## a shorted capacitor of monoclinic (P21/c) Hf0.5Zr0.5O2 (001) between Ta-ended TaN(111) electrodes, 8 cation planes thick, ordered alloy, clamped to the polar phase's lattice, twofold axis a along the polar phase's long axis, rock-salt TaN strained to fit the film, abrupt single-domain model, planes counted from an interface, mean of both sides
r2SCAN+rVV10 results
remark: not checked against measurements
mean cation Bader charge q$_{Bader}$ in cation plane 1: 2.18 e
mean cation Bader charge q$_{Bader}$ in cation plane 2: 2.65 e
mean cation Bader charge q$_{Bader}$ in cation plane 3: 2.66 e
mean cation Bader charge q$_{Bader}$ in cation plane 4: 2.66 e

## a shorted capacitor of polar (Pca21) Hf0.5Zr0.5O2 (111) between Pt(111) electrodes, 6 cation planes thick, ordered alloy, fcc Pt strained to fit the film, abrupt single-domain model, polarization counted from cubic fluorite, polarized from bottom to top, with one O vacancy just under cation plane 6 from the bottom (by its place in the cubic fluorite), on a site that is threefold in the bulk, one per 45 Å², neutral cell, planes counted from the interface that the polarization points away from
r2SCAN+rVV10 results
remark: not checked against measurements; an electrode reconstructed; the vacancy moved to another sort of site, and these values are for that one
mean cation Bader charge q$_{Bader}$ in cation plane 1: 2.62 e
mean cation Bader charge q$_{Bader}$ in cation plane 2: 2.67 e
mean cation Bader charge q$_{Bader}$ in cation plane 3: 2.67 e
mean cation Bader charge q$_{Bader}$ in cation plane 4: 2.67 e
mean cation Bader charge q$_{Bader}$ in cation plane 5: 2.67 e
mean cation Bader charge q$_{Bader}$ in cation plane 6: 2.53 e